Formula & Symmetry & Case & Method & Remark & Smallest-magnitude principal value of the ⁶⁹Ga hyperfine tensor [MHz] & ⁶⁹Ga principal hyperfine coupling constant (second largest in magnitude) [MHz] & Gallium-69 hyperfine parameter along the principal axis of strongest coupling [MHz] \\
\hline
wurtzite GaN & P6_3mc & Be substitutional on Ga, charge 0, spin 1/2, about C3v symmetry, nucleus: Ga with 4 N at 1.94 to 1.95 Å, 4.37 Å from the atom with the most spin, mean of 6 alike & hybrid DFT (HSE06) & the isotropic part lacks core polarization & -4.49 & -6.66 & -6.99 \\